Calculated properties

(101)-oriented alpha-cristobalite SiO2 with a silanol number of 4.9 OH/nm2 (all single silanols), reaction O-Ta(NMe2)3(OH)* + H2O → O-Ta(NMe2)2(OH)2* + HNMe2 (co-reactant's ligand exchange; following O-H* + Ta(NMe2)5 → O-Ta(NMe2)4* + HNMe2 and then O-Ta(NMe2)4* + H2O → O-Ta(NMe2)3(OH)* + HNMe2; the grafted Ta is bonded to one O of the surface), A_cell = 1.63 nm² by r2SCAN+rVV10 -> Ta-O distance at the transition state (a bond that the reaction forms) 2.20 Å, H-O distance at the transition state (a bond that the reaction forms) 1.72 Å, H-N distance at the transition state (a bond that the reaction forms) 1.67 Å, O-H distance at the transition state (a bond that the reaction breaks, shorter of two) 0.99 Å, O-H distance at the transition state (a bond that the reaction breaks, longer of two) 1.04 Å, Ta-N distance at the transition state (a bond that the reaction breaks) 2.11 Å
4H-SiC, P_Si–Sc_Si pair, 4H polytype, charge +1, spin 1/2, on the quasi-cubic site of Si and the quasi-cubic site of Si, about C1 symmetry, nucleus: C with 4 Si at 1.87 to 1.90 Å, 2.81 Å from the atom with the most spin by r2SCAN on HSE06 geometries (remark: in a test radical the isotropic part was over 25% off the all-electron value) -> isotropic ¹³C hyperfine coupling a 14.9 MHz, axial ¹³C hyperfine coupling b (A∥ = a + 2b) 7.36 MHz
2H-WS2, N_S center, total magnetic moment 1 μB for q = 0 and 0 μB for q = -1 by DFT-HSE06 (remark: such energies were too low in their lab check) -> vertical emission energy if radiative (electron capture at charge 0) 1.30 eV, vertical photoionization energy (electron release from charge -1) 1.34 eV, vertical emission energy if radiative (hole capture at charge -1) 0.18 eV, vertical photoionization energy (hole release from charge 0) 0.22 eV
non-crystalline In-Ga oxide of metal composition In:Ga = 1:2, In atom (bonded to 6 O; 3.39 Å from the defect) at an O vacancy holding one H (charge +1; as H on metal; the missing O was bonded to 1 In and 2 Ga; nearest metals Ga at 1.7 Å, In at 2.0 Å, Ga at 2.6 Å, Ga at 3.3 Å and In at 3.4 Å) by DFT-r2SCAN (remark: not checked against measurements; a learned potential made the glass; without the cell's charged background, about 0.2 eV higher per unit of positive charge; with the core hole its sign may differ) -> initial-state In 1s binding-energy shift (relative to its element's mean in the defect-free film) -0.12 eV, initial-state In 1s binding-energy shift (relative to the same atom without the defect) -0.08 eV